First-principles data

Compound	System	Functional	Remark	Log10 of the desorption rate constant in s⁻¹ (200 °C)	Log10 of the desorption rate constant in s⁻¹ (300 °C)	Log10 of the desorption rate constant in s⁻¹ (400 °C)
SiH3N(CH3)2 adsorbate on the Co/Si-terminated CoSi(100) facet	-	detailed balance with unit sticking on optB88-vdW//rev-vdW-DF2	the same calculation in rev-vdW-DF2 missed its lab check on binding energies; some starts fell apart, so it may be short-lived	-1.9	1.6	4.0
AlFI2 adsorbate on the Al/Ni-terminated NiAl(110) facet	-	detailed balance with unit sticking on rev-vdW-DF2	this method missed its lab check on binding energies; a bond is so stretched that an adsorbate may be little more than its pieces; some starts fell apart, so it may be short-lived	-4.9	-1.0	1.7
HCHO adsorbate on the Co/Si-terminated CoSi2(110) facet	-	detailed balance with unit sticking on RPBE//rev-vdW-DF2	the same calculation in rev-vdW-DF2 missed its lab check on binding energies	4.0	6.3	7.8
cyclic surface species [C(CH2CH3)(SiCl3)CHCHCHCH] on the Si termination of NiSi2(111)	-	detailed balance with unit sticking on r2SCAN+rVV10//rev-vdW-DF2	the same calculation in rev-vdW-DF2 missed its lab check on binding energies	8.4	10.2	11.5
CH3 adsorbed on Ir(111)	-	detailed balance with unit sticking on optB88-vdW//rev-vdW-DF2	the same calculation in rev-vdW-DF2 missed its lab check on binding energies	-6.3	-2.5	0.1
CH3C(CH2)CH3 adsorbate on Al-terminated γ-TiAl (110)	-	detailed balance with unit sticking on optB88-vdW//rev-vdW-DF2	the same calculation in rev-vdW-DF2 missed its lab check on binding energies	10.3	11.2	11.8
SiH3Cl_ads on tungsten (110)	-	detailed balance with unit sticking on optB88-vdW//rev-vdW-DF2	the same calculation in rev-vdW-DF2 missed its lab check on binding energies; some starts fell apart, so it may be short-lived	-10.1	-5.4	-2.2
SiCl3F adsorbed on Si-terminated TiSi2(111) (Strukturbericht C54)	-	detailed balance with unit sticking on r2SCAN+rVV10//rev-vdW-DF2	the same calculation in rev-vdW-DF2 missed its lab check on binding energies	12.7	13.2	13.5
SiH3CH3 adsorbed on the Si-terminated HfSi(210) surface (b < c < a)	-	detailed balance with unit sticking on RPBE//rev-vdW-DF2	the same calculation in rev-vdW-DF2 missed its lab check on binding energies	11.9	12.7	13.3
Si-terminated MoSi2(10-11) slab (hexagonal bulk structure) with SiBr3Cl adsorbed	-	detailed balance with unit sticking on rev-vdW-DF2	this method missed its lab check on binding energies	12.0	12.8	13.3
SiO adsorbed on Si-terminated tetragonal WSi2(112)	-	detailed balance with unit sticking on optB88-vdW//rev-vdW-DF2	the same calculation in rev-vdW-DF2 missed its lab check on binding energies	-7.6	-3.5	-0.6
MoOI2 adsorbed on Si-terminated Mo3Si(110)	-	detailed balance with unit sticking on optB88-vdW//rev-vdW-DF2	the same calculation in rev-vdW-DF2 missed its lab check on binding energies	-29.0	-20.6	-14.7
CH3OH adsorbate on the Al/Rh-terminated RhAl(110) facet	-	detailed balance with unit sticking on rev-vdW-DF2	this method missed its lab check on binding energies	9.1	10.3	11.0
TaBr3 adsorbed on the (110) facet of Al3Ta with Al as the terminating layer	-	detailed balance with unit sticking on optB88-vdW//rev-vdW-DF2	the same calculation in rev-vdW-DF2 missed its lab check on binding energies	-25.0	-17.5	-12.2
N(CH3)3 adsorbed on δ-Ni2Si(100) (b < a < c setting) with Ni termination	-	detailed balance with unit sticking on optB88-vdW//rev-vdW-DF2	the same calculation in rev-vdW-DF2 missed its lab check on binding energies	1.0	3.7	5.6
CH3NCH2_ads on nickel (111)	-	detailed balance with unit sticking on rev-vdW-DF2	this method missed its lab check on binding energies	4.0	6.3	8.0
SiH3OCH(CH2N(CH3)2)(CH3) adsorbed on Cu(111)	-	detailed balance with unit sticking on rev-vdW-DF2	this method missed its lab check on binding energies; some starts fell apart, so it may be short-lived	10.3	11.3	12.0
Si2Cl6 adsorbed on the (10-12) facet of NbSi2 with Si as the terminating layer	-	detailed balance with unit sticking on optB88-vdW//rev-vdW-DF2	the same calculation in rev-vdW-DF2 missed its lab check on binding energies	10.6	11.6	12.3
N(CH3)3 adsorbate on the Al/Sc-terminated Al3Sc(111) facet	-	detailed balance with unit sticking on optB88-vdW//rev-vdW-DF2	the same calculation in rev-vdW-DF2 missed its lab check on binding energies	5.9	7.7	8.9
PtI2 adsorbed on Si-terminated PtSi(011) (axes b < a < c)	-	detailed balance with unit sticking on RPBE//rev-vdW-DF2	the same calculation in rev-vdW-DF2 missed its lab check on binding energies	-17.1	-11.2	-7.0
CH3NHCHCH2 adsorbed on Rh(111)	-	detailed balance with unit sticking on rev-vdW-DF2	this method missed its lab check on binding energies	-2.2	1.4	3.9
Al(CH3CH(CH2)CH3)2Br adsorbed on Al-terminated Al3Ti(110)	-	detailed balance with unit sticking on r2SCAN+rVV10//rev-vdW-DF2	the same calculation in rev-vdW-DF2 missed its lab check on binding energies; some starts fell apart, so it may be short-lived	3.3	6.0	7.9
Mo2N(001) slab (β phase, Mo/N termination) with MoOCl4 adsorbed	-	detailed balance with unit sticking on r2SCAN+rVV10//rev-vdW-DF2	the same calculation in rev-vdW-DF2 missed its lab check on binding energies; some starts fell apart, so it may be short-lived	-55.1	-42.3	-33.4
C2H2 adsorbate on the Ni/Si-terminated NiSi(111) facet	-	detailed balance with unit sticking on RPBE//rev-vdW-DF2	the same calculation in rev-vdW-DF2 missed its lab check on binding energies	-5.7	-1.7	1.1
H2 adsorbed on the (10-12) facet of TaSi2 with Si as the terminating layer	-	detailed balance with unit sticking on optB88-vdW//rev-vdW-DF2	the same calculation in rev-vdW-DF2 missed its lab check on binding energies	11.1	11.1	11.0
AlCl adsorbate on the Al/Co-terminated CoAl(110) facet	-	detailed balance with unit sticking on r2SCAN+rVV10//rev-vdW-DF2	the same calculation in rev-vdW-DF2 missed its lab check on binding energies; the slab's lower magnetic state isn't used	-21.0	-14.6	-10.2
MoO2F2_ads on molybdenum (110)	-	detailed balance with unit sticking on r2SCAN+rVV10//rev-vdW-DF2	the same calculation in rev-vdW-DF2 missed its lab check on binding energies	-30.0	-21.7	-15.9
RhF3 on Si-terminated RhSi(011) in the MnP structure, indexed with b < a < c	-	detailed balance with unit sticking on optB88-vdW//rev-vdW-DF2	the same calculation in rev-vdW-DF2 missed its lab check on binding energies	-36.7	-27.2	-20.6
Hdmpd adsorbed on Ru(0001)	Hdmpd: 2,4-dimethyl-1,3-pentadiene	detailed balance with unit sticking on rev-vdW-DF2	this method missed its lab check on binding energies	-8.0	-3.2	0.1
C2H2 on the Ru/Si-terminated CsCl-type RuSi(110) surface	-	detailed balance with unit sticking on RPBE//rev-vdW-DF2	the same calculation in rev-vdW-DF2 missed its lab check on binding energies	6.2	8.1	9.5
CpH adsorbed on N/Ti-terminated TiN(100)	-	detailed balance with unit sticking on r2SCAN+rVV10//rev-vdW-DF2	the same calculation in rev-vdW-DF2 missed its lab check on binding energies	8.1	9.5	10.4
CH3 adsorbed on the Si-terminated TiSi(210) surface (b < c < a)	-	detailed balance with unit sticking on rev-vdW-DF2	this method missed its lab check on binding energies	-4.0	-0.4	2.1